First-principles data

RPBE on r2SCAN geometries run on Sb on W's site in amorphous W64B20N16, mean over sites (remark: not checked against measurements; a learned potential made the glass; other atoms move most in some hops; some hops don't start from their lowest state; some hops differ from the host atom's; only 2 sites gave a value; sites were chosen for an easy hop of the host's atom) finished: ΔEa vs W self-diffusion, vacancy hop (barrier difference − binding) = -1.55 eV
r2SCAN run on lithium in place of an tungsten atom in amorphous Ni₅₅W₄₅, averaged over the different sites (remark: this method missed its lab check; a learned potential made the glass; only 1 site gave a value; sites were chosen for an easy hop of the host's atom) finished: ΔEa vs W self-diffusion, vacancy hop (barrier difference − binding) = -0.88 eV
PBEsol on r2SCAN geometries run on germanium in place of an tungsten atom in amorphous W₃₉Si₂₃N₃₈, averaged over the different sites (remark: not checked against measurements; a learned potential made the glass; other atoms move most in some hops; some hops don't start from their lowest state; some hops end in hardly any well; some hops differ from the host atom's; sites were chosen for an easy hop of the host's atom) finished: ΔEa vs W self-diffusion, vacancy hop (barrier difference − binding) = -1.19 eV